Compound  Symmetry  System  measured  Theory  Remark  Result
Cd$_3$Hg$_2$SeTe$_4$  R3m, rhombohedral  -  -  hybrid DFT (HSE06)  -  calculated widest band gap in the vicinity of the Fermi level 0.461 eV; calculated ε(lowest unoccupied) − ε(highest occupied) 0.461 eV
LaAlB$_2$O$_6$  R$\bar{3}$, rhombohedral  Ti$_\text{La}$, 1/4 substitution  -  MS0  -  calculated widest band gap in the vicinity of the Fermi level 2.742 eV; calculated ε(lowest unoccupied) − ε(highest occupied) 0.000 eV
CaRuO4  I41/amd  -  -  SOGGA  -  calculated widest band gap in the vicinity of the Fermi level 0.503 eV; calculated ε(lowest unoccupied) − ε(highest occupied) 0.503 eV
Hg$_2$Zn$_2$STe$_3$  Cm, monoclinic  Te$_\text{Hg}^{0}$ (next to 2 S and 2 Te), supercell of 32 atoms  -  revPBE0  -  calculated widest band gap in the vicinity of the Fermi level 0.971 eV; calculated ε(lowest unoccupied) − ε(highest occupied) 0.971 eV
PbZr$_3$O$_7$  P2$_1$/m, monoclinic  -  -  hybrid DFT (HSE06)  -  calculated widest band gap in the vicinity of the Fermi level 4.248 eV; calculated ε(lowest unoccupied) − ε(highest occupied) 4.248 eV
TaN  I4$_1$md, tetragonal  -  TaN (ε, hexagonal B35): band gap = 0 eV (a metal, no gap)  hybrid DFT (HSE06)  -  calculated widest band gap in the vicinity of the Fermi level 1.013 eV; calculated ε(lowest unoccupied) − ε(highest occupied) 1.013 eV
ferroelectric LiNbO$_3$  -  -  optical gap = 3.72 eV (single crystal, nominally pure, congruent composition (Li-deficient), optical transmission edge)  DD-RSH-CAM  -  calculated widest band gap in the vicinity of the Fermi level 6.094 eV; calculated ε(lowest unoccupied) − ε(highest occupied) 6.094 eV
CaRu$_2$O$_6$  P$\bar{3}$1m, trigonal  V$_\text{O}^{0}$, supercell of 27 atoms  -  hybrid DFT (HSE06)  doubtful: the cells may be in different spin or electronic states, so their differences needn't come from the stated change  calculated widest band gap in the vicinity of the Fermi level 1.144 eV; calculated ε(lowest unoccupied) − ε(highest occupied) 1.144 eV
K$_3$NaFe$_2$O$_8$  P$\bar{3}$m1, trigonal  Ru$_\text{Fe}$, 1/6 substitution  -  DFT (r2SCAN)  -  calculated widest band gap in the vicinity of the Fermi level 0.987 eV; calculated ε(lowest unoccupied) − ε(highest occupied) 0.730 eV
CuBSSe  Cc, monoclinic  Cl$_\text{S}$, 1/10 substitution  -  DD-RSH-CAM  -  calculated widest band gap in the vicinity of the Fermi level 1.220 eV; calculated ε(lowest unoccupied) − ε(highest occupied) 1.187 eV; net spin magnetic moment per cell 1 μB; largest local magnetic moment (spin contribution) 0.243 μB
ZnMn$_2$SnO$_6$  R3, rhombohedral  -  -  hybrid DFT (HSE06)  doubtful  calculated widest band gap in the vicinity of the Fermi level 1.181 eV
UPb$_2$TeO$_8$  P2$_1$/c, monoclinic  -  -  B3PW91  -  calculated widest band gap in the vicinity of the Fermi level 3.701 eV; calculated ε(lowest unoccupied) − ε(highest occupied) 3.701 eV